- CdZn$_3$S$_3$Se(010) surface in Cm, monoclinic, 5.9 Å thick film: HSE06 avg. NN distance r$_{NN}$ 2.328 Å, film thickness (nucleus to nucleus) 4.299 Å, shortest nearest-neighbor distance 2.255 Å
- MoPd$_2$(110) surface in Cmcm, orthorhombic, 8.3 Å thick film: LDA calculated band-gap energy 0.0 eV
- Ti5IrGa2 in I4/mmm, neutral Ga-on-Ti antisite (next to 2 Ga, 4 Ir and 8 Ti), 32-atom cell: HSE06 N(E) within ~0.4 eV of E$_F$ 0.506 states/eV per atom
- Ti$_2$CoCu$_3$Al$_2$ in Pm, monoclinic, neutral Co on the Cu site (Co$_\text{Cu}$) (next to 3 Al, 2 Co, 2 Cu and 2 Ti), 32 atoms per supercell: r2SCAN N(E) within ~0.4 eV of E$_F$ 0.661 states/eV per atom
- Cs2Mo3As3 in P-6m2, Ge substituting for As (site 2 of 2), 1 in 12: r²SCAN+SOC (remark: doubtful: it includes the strain energy of another functional's geometry) substitution energy 1.2 eV
- Pb$_4$SSe$_2$Te(001) surface in C2/m, monoclinic, 21.3 Å thick film: r2SCAN IP 5.2 eV
- Pt$_3$Ga in I4/mcm, tetragonal: r²SCAN+SOC N(E) within ~0.2 eV of E$_F$ 0.538 states/eV per atom
- MgIn$_2$SnO$_6$ in R3, rhombohedral, neutral Mg vacancy defect (v$_\text{Mg}$), 40-atom cell, μ$_i$ = μ$_i$(pure element): HSE06 (remark: doubtful: it includes the strain energy of another functional's geometry) ΔE$_f$ 10.3 eV
- TiWCr$_2$N$_2$(110) surface in P4mm, tetragonal, 4.1 Å thick film: HSE06 calculated band-gap energy 0.0 eV
- 4H(b)-tantalum diselenide: HISS N(E) within ~0.4 eV of E$_F$ 0.439 states/eV per atom
- Ga$_5$AlP$_4$Sb$_2$ in Pmm2, orthorhombic, Sb-site Si (Si$_\text{Sb}$), 1 of 8 replaced: r2SCAN substitution energy 0.7 eV
- Ga$_6$Al$_2$AsSb$_7$ in P3m1, trigonal, neutral Ga vacancy defect (v$_\text{Ga}$) (site 5 of 6), 48 atoms per supercell: HSE06 (remark: doubtful: a hybrid seldom loses a moment, so this one has probably kept a false state from its start) calculated energy gap between occupied and unoccupied states 0.000 eV, total magnetic moment per cell 0.000 μ_B, largest atomic spin magnetic moment 0.254 μ_B
- YTiNbIr$_2$(100) surface in I$\bar{4}$m2, tetragonal, 4.3 Å thick film: r²SCAN+SOC electron work function 3.9 eV
- Sc2GeTe in R3m: LDA N(E) within ~0.4 eV of E$_F$ 0.414 states/eV per atom
- HfPt$_3$Se$_8$, Pt-site Nb (Nb$_\text{Pt}$) (site 2 of 2) in a sheet, 1 of 9 replaced: SOGGA electron work function 4.7 eV
- RbH$_4$VO$_2$F$_4$ in C2/c, monoclinic, neutral H vacancy defect (Va$_\text{H}$) (site 1 of 2), 24 atoms per supercell: MS-PBEl total magnetic moment per cell 3 μ_B, largest atomic spin magnetic moment 1.869 μ_B
- K$_4$W$_2$OCl$_{10}$ in Fmmm, orthorhombic, Cl-site Se (Se$_\text{Cl}$) (3-fold site), 1 of 20 replaced: r2SCAN length of lattice vector a 10.26 Å, unit-cell parameter b 9.808 Å, c-axis length 17.78 Å, mean distance between the dopant and the closest atom 2.286 Å, change in cell volume per atom 1.130 %
- ruthenium diboride (RuB$_2$) in Pmmn, orthorhombic, (100)-oriented surface, 8.6 Å thick film: WC N(E) within ~0.2 eV of E$_F$ 0.294 states/eV per atom
- LaMn$_2$BSi$_2$ in P4/mmm, tetragonal, Si-site Al (Al$_\text{Si}$), 1 of 8 replaced: r2SCAN largest atomic spin magnetic moment 1.125 μ_B
- Sc2Te3 in C2/m, (010) surface, 12.2 Å film: r²SCAN+SOC calculated E$_g$ (direct) 0.707 eV
- Sc$_2$SiSe(11$\bar{2}$0) surface in R$\bar{3}$m, rhombohedral, 11.3 Å thick film: LDA (remark: doubtful: it includes the strain energy of another functional's geometry) surface energy σ 1.5 J/m²
- AgInSn2 in P4/mmm, (110) surface, 7.0 Å film: MS-B86bl electron work function 4.1 eV
- Zr6InC in R-3, (11-20) surface, 8.5 Å film: r2SCAN N(E) within ~0.2 eV of E$_F$ 1.102 states/eV per atom
- In$_2$AlAs$_2$Sb(100) surface in I$\bar{4}$m2, tetragonal, 8.6 Å thick film: r2SCAN surface energy σ 0.6 J/m²
- RuRh$_2$Co(110) surface in P4/mmm, tetragonal, 7.5 Å thick film: LDA electron work function 5.3 eV
- Ta$_8$Mo in I4/mmm, tetragonal: SG4 N(E) within ~0.2 eV of E$_F$ 1.202 states/eV per atom
- Ca$_5$Al$_4$ in C2/m, monoclinic, Al-site Sn (Sn$_\text{Al}$) (next to 1 Al), 1 of 16 replaced: r2SCAN N(E) within ~0.4 eV of E$_F$ 0.642 states/eV per atom
- C$_4$N$_2$H$_{12}$Cl in P2$_1$/c, monoclinic: revM11 calculated band-gap energy 11.1 eV
- Zr2CuGe4 in Cmcm, Si substituting for Ge (site 3 of 4), 12.5% Si: OFR2 N(E) within ~0.4 eV of E$_F$ 0.297 states/eV per atom
- KAlS$_2$ in C2/c, monoclinic, neutral S vacancy defect (v$_\text{S}$), 32-atom cell, μ$_i$ = μ$_i$(pure element): MACE-MPA-0 (machine-learned potential) ΔE$_f$ 3.7 eV
- Zn$_2$ZrTiSn$_2$O$_{10}$ in Cm, monoclinic: PBEsol hole effective mass m$_h$* harmonically averaged over directions 2.454 mₑ, VRH shear modulus G 52.11 GPa, modulus of elasticity (Hill average) 140.6 GPa, maximum phonon frequency at Γ (simulation cell) 719.6 cm⁻¹, ΔH$_{mix}$ relative to Zn$_2$ZrTi$_3$O$_{10}$ (Cm) and Zn$_2$ZrSn$_3$O$_{10}$ (Cm) 18.39 meV atom⁻¹, VRH Poisson's ratio 0.349
- PdAl$_4$Si in I4$_1$/amd, tetragonal: TM (remark: doubtful: it includes the strain energy of another functional's geometry) formation enthalpy -0.2 eV/atom